Calculations on Hf2GaC (space group R-3m) with HISS yield a density of states within about 0.2 eV of the Fermi level of 0.218 states/eV per atom, a mean Fermi velocity of 6.897 10⁵ m/s, a shear modulus (Hill average) of 107.4 GPa, a Young's modulus (Hill average) of 261.0 GPa, an elastic constant C11 of 337.3 GPa and an elastic constant C12 of 71.76 GPa. With TM, we obtain for CdGaAlSSe3 (space group P1) ((001) in-plane biaxial strain of +2%, no out-of-plane cell relaxation) an energy relative to the unstrained cell of 4.547 meV/atom and a mean in-plane stress, positive in tension of 1.539 GPa. Calculations on LaInSe3 (space group P21/m) with PBEsol yield a mean distance from the La site to its 6 nearest neighbours of 2.994 Å. Calculations on LaBi2 (space group Pnma) with r²SCAN (remark: doubtful: it includes the strain energy of another functional's geometry) yield a formation energy of -0.81 eV per atom. Calculations on LiTiRuBi (space group F-43m) with PBEsol on HSE06 bands + spin-orbit coupling yield an electron mobility at 300 K (mean over directions) of 111.2 cm²/(V s) and a hole mobility at 300 K (mean over directions) of 78.17 cm²/(V s). With PBEsol, we obtain for Rb2SrIn (space group P4/mmm) a formation energy of 0.18 eV per atom. With rigid-ion Morse (force field), we obtain for TiSiO4 (titanium orthosilicate) (space group I-4) (-1% (001) biaxial strain) a volume of 19.9 Å³ per atom. With PET-MAD-S 1.6 (machine-learned potential), we obtain for In2Ga3PAs4 (space group R3m) a volume of 24.5 Å³ per atom.